Computed values

When a RbTlPdI₄(010) slab in Pmmm, No. 47 (against: TiO2) is calculated with band alignment (HSE06, as a correction to r2SCAN+rVV10) (remark: about 0.5 eV more on a face of like energy), the barrier for holes from rutile TiO2 by HSE06 is -2.70 eV and the limiting barrier from rutile TiO2 by HSE06 is -2.70 eV.